First-principles data

Crystal & Symmetry & System & Functional & Theoretical minimum vertical band gap [eV] \\
\hline
hafnium platinum sulfide (HfPtS$_4$) & #10 & -0.8% biaxial strain in the (001) plane & PBE0+D3(BJ) & 2.488 \\